Computed values

Ni2TlS2 (space group I4/mmm), (101) surface, 3.6 Å film; r²SCAN (remark: doubtful: it includes the strain energy of another functional's geometry); surface energy σ: 0.41 J m-2
(111) L12 PtFe₃ surface, thickness t = 6.5 Å; PBE; surface energy σ: 1.90 J m-2